Calculated properties

Al-site Ni (Ni_Al) in alpha-alumina (total spin moment of 2 μB in the -1 charge state and 1 μB in the -2 charge state) was studied in HSE06 + one-dimensional multiphonon theory (remark: other routes probably dominate; depends on where the coupling is taken; such values missed their lab check badly, and real capture can be far faster), where its direct multiphonon-emission cross section for conduction-band electron capture at room temperature, q = -1 equals 1.8e-19 cm², its direct multiphonon-emission cross section for conduction-band electron capture at 150 K, q = -1 equals 4.7e-20 cm², its direct multiphonon-emission cross section for conduction-band electron capture at 450 K, q = -1 equals 3.2e-19 cm², its direct multiphonon electron capture coefficient at room temperature for the defect in charge state -1 equals 3.4e-12 cm³/s and its thermal activation energy of σ_n near 300 K, electron capture at q = -1 equals 0.04 eV.
Hf-site Al adjacent to Hf-site Al (Al_Hf–Al_Hf) in monoclinic hafnium oxide [P2₁/c, #14] (overall spin moment 1 μB when the defect charge is -1, 0 μB when it is -2, metastable arrangement when it is -1) was studied in DD-r2SCAN + one-dimensional multiphonon theory with HSE06 coupling (remark: one charge is never the lowest (negative U); the host also self-traps holes; from an extrapolated curve; other routes probably dominate; such values missed their lab check badly, and real capture can be far faster), where its hole capture cross-section σ_p at room temperature via direct multiphonon emission, defect charge q = -2 before capture equals 4.5e-16 cm².
Within DD-r2SCAN + one-dimensional multiphonon theory with HSE06 coupling, S on O's site in HfZrO4 [Pc] (on the O site with 2 Hf + 1 Zr neighbours at a mean 2.11 Å, net spin 1 μB at charge +3 and 0 μB at charge +2, in a metastable form at charge +3) (remark: one charge is never the lowest (negative U); the host also self-traps holes; such values missed their lab check badly, and real capture can be far faster) is found to have a hole capture cross-section σ_p at room temperature via direct multiphonon emission, defect charge q = +2 before capture of 2.3e-18 cm².
Within r2SCAN + one-dimensional multiphonon theory with HSE06 coupling, a H interstitial defect (Hᵢ) in cubic yttrium oxide [Ia3̄, #206] (overall spin moment 1 μB when the defect charge is 0, 0 μB when it is -1, metastable arrangement when it is 0) (remark: one charge is never the lowest (negative U); the host also self-traps holes; from an extrapolated curve; near or past the s-wave limit, so it only shows fast capture; such values missed their lab check badly, and real capture can be far faster) is found to have a hole capture cross-section σ_p at room temperature via direct multiphonon emission, defect charge q = -1 before capture of 8.7e-14 cm².
Within HISS + one-dimensional multiphonon theory with HSE06 coupling, La-site Sb (Sb_La) in hexagonal lanthanum oxide [P3̄m1, #164] (overall spin moment 0 μB when the defect charge is +2, 1 μB when it is +1, metastable arrangement when it is +2) (remark: one charge is never the lowest (negative U); the host also self-traps holes; depends on where the coupling is taken; such values missed their lab check badly, and real capture can be far faster) is found to have a hole capture cross-section σ_p at room temperature via direct multiphonon emission, defect charge q = +1 before capture of 2.1e-18 cm².
Within r2SCAN + one-dimensional multiphonon theory with HSE06 coupling, N-site P adjacent to a H interstitial defect (P_N–Hᵢ) in GaN (gallium nitride) (overall spin moment 1 μB when the defect charge is 0, 0 μB when it is -1, metastable arrangement when it is 0) (remark: one charge is never the lowest (negative U); such values missed their lab check badly, and real capture can be far faster) is found to have a direct multiphonon-emission cross section for conduction-band electron capture at room temperature, q = 0 of 1.2e-14 cm².
In-site Ga adjacent to an In vacancy (Ga_In–V_In) in bixbyite indium oxide [Ia3̄, #206] (In sites: CN = 6 to O, d_avg = 2.19 Å, and CN = 6 to O, d_avg = 2.19 Å, M = 2 μB (q = +1), 1 μB (q = 0)) was studied in HSE06 + one-dimensional multiphonon theory (remark: the same atoms are lower as another defect; the carrier changes its orbital on the way; other routes probably dominate; such values missed their lab check badly, and real capture can be far faster), where its direct multiphonon-emission cross section for conduction-band electron capture at room temperature, q = +1 equals 1.3e-15 cm², its direct multiphonon-emission cross section for conduction-band electron capture at 150 K, q = +1 equals 7.6e-16 cm², its direct multiphonon-emission cross section for conduction-band electron capture at 450 K, q = +1 equals 1.8e-15 cm², its direct multiphonon electron capture coefficient at room temperature for the defect in charge state +1 equals 3.3e-08 cm³/s and its thermal activation energy of σ_n near 300 K, electron capture at q = +1 equals 0.02 eV.
A substitutional Bi dopant adjacent to a substitutional C dopant (Bi_Ge–C_Ge) in Ge (germanium) (total spin moment of 0 μB in the +1 charge state and 1 μB in the 0 charge state) was studied in DD-r2SCAN + one-dimensional multiphonon theory with HSE06 coupling (remark: from an extrapolated curve; such values missed their lab check badly, and real capture can be far faster), where its direct multiphonon-emission cross section for conduction-band electron capture at room temperature, q = +1 equals 4e-14 cm².
Within HSE06 + one-dimensional multiphonon theory, Sn on P's site in zinc-blende GaP [F-43m] (net spin 1 μB at charge 0 and 0 μB at charge -1) (remark: from an extrapolated curve; other routes probably dominate; such values missed their lab check badly, and real capture can be far faster) is found to have a hole capture cross-section σ_p at room temperature via direct multiphonon emission, defect charge q = -1 before capture of 1.8e-15 cm², a hole capture cross-section σ_p at 150 K via direct multiphonon emission, defect charge q = -1 before capture of 5.6e-16 cm², a hole capture cross-section σ_p at 450 K via direct multiphonon emission, defect charge q = -1 before capture of 4.3e-15 cm², a hole capture coefficient C_p at room temperature by direct multiphonon capture, initial charge state -1 of 2.5e-08 cm³/s and an apparent activation energy E_σ for hole capture at charge -1, from the cross-section near 300 K of 0.06 eV.
A Te self-interstitial (Teᵢ) in CdTe (cadmium telluride) (total spin moment of 1 μB in the +1 charge state and 0 μB in the 0 charge state) was studied in HSE06 + one-dimensional multiphonon theory (remark: from an extrapolated curve; such values missed their lab check badly, and real capture can be far faster), where its hole capture cross-section σ_p at room temperature via direct multiphonon emission, defect charge q = 0 before capture equals 9.9e-16 cm², its hole capture cross-section σ_p at 150 K via direct multiphonon emission, defect charge q = 0 before capture equals 1.3e-15 cm², its hole capture cross-section σ_p at 450 K via direct multiphonon emission, defect charge q = 0 before capture equals 7.5e-16 cm², its hole capture coefficient C_p at room temperature by direct multiphonon capture, initial charge state 0 equals 1.3e-08 cm³/s and its apparent activation energy E_σ for hole capture at charge 0, from the cross-section near 300 K equals -0.02 eV.
Zr-site Cu (Cu_Zr) in monoclinic zirconia (total spin moment of 1 μB in the -2 charge state and 0 μB in the -3 charge state) was studied in HISS + one-dimensional multiphonon theory with HSE06 coupling (remark: such values missed their lab check badly, and real capture can be far faster), where its direct multiphonon-emission cross section for conduction-band electron capture at room temperature, q = -2 equals 1.2e-19 cm².
P on Si's site next to a vacancy of Si in 4H-SiC [P63mc] (on the hexagonal site of Si and the quasi-cubic site of Si, net spin 1 μB at charge -2 and 0 μB at charge -3) was studied in r2SCAN + one-dimensional multiphonon theory with HSE06 coupling (remark: such values missed their lab check badly, and real capture can be far faster), where its direct multiphonon-emission cross section for conduction-band electron capture at room temperature, q = -2 equals 1e-20 cm².
Within DD-r2SCAN + one-dimensional multiphonon theory with HSE06 coupling, As-site N adjacent to an As vacancy (N_As–V_As) in GaAs (gallium arsenide) (total spin moment of 0 μB in the +1 charge state and 1 μB in the 0 charge state) (remark: one charge is never the lowest (negative U); such values missed their lab check badly, and real capture can be far faster) is found to have a hole capture cross-section σ_p at room temperature via direct multiphonon emission, defect charge q = 0 before capture of 1.7e-15 cm².
Ga-site Au (Au_Ga) in β-gallium oxide [C2/m, #12] (on Ga bonded to 6 O at 2.00 Å on average, magnetization 1 μB per cell at charge -1 and 0 μB per cell at charge -2) was studied in DD-r2SCAN + one-dimensional multiphonon theory with HSE06 coupling (remark: it has rearranged away from the named sites; one vibration describes it poorly; such values missed their lab check badly, and real capture can be far faster), where its direct multiphonon-emission cross section for conduction-band electron capture at room temperature, q = -1 equals 3.3e-20 cm².
Within HSE06 + one-dimensional multiphonon theory, Al-site Os (Os_Al) in AlN (aluminum nitride) (total spin moment of 1 μB in the 0 charge state and 2 μB in the -1 charge state) (remark: such values missed their lab check badly, and real capture can be far faster) is found to have a direct multiphonon-emission cross section for conduction-band electron capture at room temperature, q = 0 of 4.5e-20 cm², a direct multiphonon-emission cross section for conduction-band electron capture at 150 K, q = 0 of 3.5e-20 cm², a direct multiphonon-emission cross section for conduction-band electron capture at 450 K, q = 0 of 8.3e-20 cm², a direct multiphonon electron capture coefficient at room temperature for the defect in charge state 0 of 9.6e-13 cm³/s and a thermal activation energy of σ_n near 300 K, electron capture at q = 0 of 0.03 eV.
Ti-site Os (Os_Ti) in rutile titanium dioxide (total spin moment of 2 μB in the +2 charge state and 3 μB in the +1 charge state) was studied in HSE06 + one-dimensional multiphonon theory (remark: depends on the cell's size; the host also self-traps holes; from an extrapolated curve; depends on where the coupling is taken; such values missed their lab check badly, and real capture can be far faster), where its hole capture cross-section σ_p at room temperature via direct multiphonon emission, defect charge q = +1 before capture equals 8.8e-18 cm², its hole capture cross-section σ_p at 150 K via direct multiphonon emission, defect charge q = +1 before capture equals 8.5e-18 cm², its hole capture cross-section σ_p at 450 K via direct multiphonon emission, defect charge q = +1 before capture equals 1e-17 cm², its hole capture coefficient C_p at room temperature by direct multiphonon capture, initial charge state +1 equals 6.3e-11 cm³/s and its apparent activation energy E_σ for hole capture at charge +1, from the cross-section near 300 K equals 0.01 eV.
Si-site C adjacent to a N vacancy (C_Si–V_N) in β-silicon nitride [P6₃/m, #176] (3-fold Si-coordinated N site, mean distance 1.74 Å, total magnetic moment 1 μB for q = -2 and 0 μB for q = -3, metastable configuration for q = -2) was studied in HISS + one-dimensional multiphonon theory with HSE06 coupling (remark: it has rearranged away from the named sites; the same atoms are lower as another defect; from an extrapolated curve; other routes probably dominate; such values missed their lab check badly, and real capture can be far faster), where its hole capture cross-section σ_p at room temperature via direct multiphonon emission, defect charge q = -3 before capture equals 8.5e-23 cm².
In-site Rh (Rh_In) in InP (indium phosphide) (total spin moment of 2 μB in the 0 charge state and 3 μB in the -1 charge state) was studied in DD-r2SCAN + one-dimensional multiphonon theory with HSE06 coupling (remark: the spin is unsure; such values missed their lab check badly, and real capture can be far faster), where its direct multiphonon-emission cross section for conduction-band electron capture at room temperature, q = 0 equals 1.3e-20 cm².
Within HSE06 + one-dimensional multiphonon theory, a substitutional Bi dopant adjacent to a substitutional Pt dopant (Bi_Si–Pt_Si) in Si (silicon) (total spin moment of 0 μB in the +1 charge state and 1 μB in the 0 charge state) (remark: the spin is unsure; the carrier changes its orbital on the way; from an extrapolated curve; other routes probably dominate; such values missed their lab check badly, and real capture can be far faster) is found to have a direct multiphonon-emission cross section for conduction-band electron capture at room temperature, q = +1 of 3.6e-20 cm², a direct multiphonon-emission cross section for conduction-band electron capture at 150 K, q = +1 of 2.6e-23 cm², a direct multiphonon-emission cross section for conduction-band electron capture at 450 K, q = +1 of 1.1e-18 cm², a direct multiphonon electron capture coefficient at room temperature for the defect in charge state +1 of 7.4e-13 cm³/s and a thermal activation energy of σ_n near 300 K, electron capture at q = +1 of 0.25 eV.
Sn-site In (In_Sn) in cassiterite (tin dioxide) (total spin moment of 1 μB in the 0 charge state and 0 μB in the -1 charge state) was studied in HISS + one-dimensional multiphonon theory with HSE06 coupling (remark: other routes probably dominate; such values missed their lab check badly, and real capture can be far faster), where its direct multiphonon-emission cross section for conduction-band electron capture at room temperature, q = 0 equals 6.6e-24 cm².
A Se vacancy (V_Se) in ZnSe (zinc selenide) (total spin moment of 1 μB in the +1 charge state and 0 μB in the 0 charge state) was studied in HISS + one-dimensional multiphonon theory with HSE06 coupling (remark: one charge is never the lowest (negative U); one vibration describes it poorly; other routes probably dominate; such values missed their lab check badly, and real capture can be far faster), where its hole capture cross-section σ_p at room temperature via direct multiphonon emission, defect charge q = 0 before capture equals 3.5e-15 cm².
Mg on Si's site next to P on Si's site in alpha-quartz SiO2 [P3221] (net spin 0 μB at charge +1 and 1 μB at charge 0, in a metastable form at charge 0) was studied in HSE06 + one-dimensional multiphonon theory (remark: it has rearranged away from the named sites; a lower electronic state was found; one vibration describes it poorly; such values missed their lab check badly, and real capture can be far faster), where its hole capture cross-section σ_p at room temperature via direct multiphonon emission, defect charge q = 0 before capture equals 1.6e-24 cm², its hole capture cross-section σ_p at 450 K via direct multiphonon emission, defect charge q = 0 before capture equals 3.6e-21 cm² and its hole capture coefficient C_p at room temperature by direct multiphonon capture, initial charge state 0 equals 9.4e-18 cm³/s.
Within HISS + one-dimensional multiphonon theory with HSE06 coupling, O-site N (N_O) in zircon-type hafnium silicate (total spin moment of 0 μB in the +1 charge state and 1 μB in the 0 charge state) (remark: one charge is never the lowest (negative U); the same atoms are lower as another defect; the spin is unsure; a lower electronic state was found; the carrier changes its orbital on the way; one vibration describes it poorly; other routes probably dominate; such values missed their lab check badly, and real capture can be far faster) is found to have a hole capture cross-section σ_p at room temperature via direct multiphonon emission, defect charge q = 0 before capture of 7.2e-19 cm².
A vacancy of Zn in zinc-blende ZnS [F-43m] (net spin 1 μB at charge +1 and 0 μB at charge 0) was studied in DD-r2SCAN + one-dimensional multiphonon theory with HSE06 coupling (remark: from an extrapolated curve; near or past the s-wave limit, so it only shows fast capture; such values missed their lab check badly, and real capture can be far faster), where its hole capture cross-section σ_p at room temperature via direct multiphonon emission, defect charge q = 0 before capture equals 1.3e-13 cm².